a parallel bilayer of GaSe-type AlSe on ZrS2 in AbC AbbA stacking, sites lettered from the bottom, anions in capitals, strained to a common lattice
functional: r2SCAN+rVV10
remark: not checked against measurements
interlayer spacing d (between the facing atomic planes): 3.145 Å
potential step ΔV (upper minus lower vacuum): 96.6 mV
rigid-layer shear mode frequency: 17.8 1/cm
rigid-layer breathing mode frequency: 34.6 1/cm
electron transfer between the layers (positive when the upper layer gains electrons): -2.64 ×10¹² cm⁻²

bilayer of PtSSe (S-Pt-Se from the bottom) in AbC AbC stacking, site order: bottom to top, uppercase = anion
functional: optB86b-vdW
remark: not checked against measurements; sensitive to the choice of valence shells
interlayer spacing d (between the facing atomic planes): 2.553 Å